Computed values

Task: estimate the rMGGAC result for MgY3N (Pm-3m) (+3% biaxial strain in the (001) plane).
Answer: theoretical bandgap 0.0 eV

Q: What does GW (G₀W₀@r2SCAN) give for K3GeSe3 (C2/m) (-3.6% biaxial strain in the (010) plane, other dimensions held)?
A: The theoretical bandgap is 3.8 eV.

Q: What does DFT-LDA give for I2BrF (C2/m)?
A: The theoretical bandgap is 0.7 eV.

Q: What does DFT (PBEsol) give for Ga2STe2 (Imm2) (at 4 GPa)?
A: The theoretical bandgap is 0.7 eV.